[r²SCAN+rVV10] freestanding ZrO2 membrane with (001) faces and 6 cation layers, derived from the polar oIII polymorph (Pca2_1), polar axis c, with 1 × (3 O replaced by 2 N) on each face per 27 Å² cell, faces named by its polarization as cut (remark: not checked against measurements; the film left that phase as it relaxed, and what it became depends on the search): surface excess energy per unit area, averaged over the top and bottom surfaces and referenced to the crystal and free NH3 and H2O at 0 K = 5.144 J/m2, formation energy relative to bulk monoclinic P21/c and gas-phase NH3 and H2O at 0 K = 1463.1 meV per cation, vacuum level offset ΔE_vac (positive polar face minus negative polar face) = 0.52 eV
[DFT (PBEsol)] ZrO2:B (Pca2₁, 12.5% cation-site substitution, 3.12% of O sites vacant for charge balance), no applied stress, one quasirandom Zr28B4O62 supercell, single-domain homogeneous reversal by way of the T phase (P4_2/nmc) (remark: not checked against measurements; the polar phase is strongly distorted; the tetragonal structure is distorted): ferroelectric switching barrier = 64.2 meV per formula unit, energy difference between the reversed and initial states at fixed dopant positions = 17.8 meV per formula unit, half of the polarisation reversal 2P_s along the c-axis = 39.9 μC/cm2
[r2SCAN meta-GGA] CMo2 (space group Pbcn), vacancy-mediated migration of Ni, replacing molybdenum, paired with a molybdenum vacancy, with a < c < b: Bader atomic charge of nickel in the transition-state configuration = 0.18 e, magnetic moment of Ni at the transition state = 0.0 μB, transition-state relaxation volume = -9.8 Å^3, closest Ni-C contact in the saddle-point configuration = 1.90 Å, closest Ni-Mo contact in the saddle-point configuration = 2.47 Å
[LC-ωPBE] N dangling bond (backed by two Si and one Ga) near the interface of Si3N4 on the polar faces of Al0.25Ga0.75N, 1.5 Å into the amorphous Si3N4 from interface 1, the metal face, (0001), of Al0.25Ga0.75N against Si3N4, total charge 0, reaction: N• + H2 → N-H + H (remark: one path at one site in one model; the bonds that change differ from those named; the released atom ends up bonded, not free; more than one step, with one saddle converged; not checked against measurements): back-reaction barrier, E_b,rev = 2.84 eV